Computed values

| Formula | Symmetry | System | Method | Result |
|---|---|---|---|---|
| Au2 Ge1 Hg1 S2 Te2 | C2 | - | DFT-PBEsol | min. optical phonon freq. at Γ (imag. as negative) 25.05 cm-1 |
| Al2 In1 P3 | P6_322 | -3.6% equibiaxial strain in (10-10) | TM | cell volume per atom 17 Å^3/atom |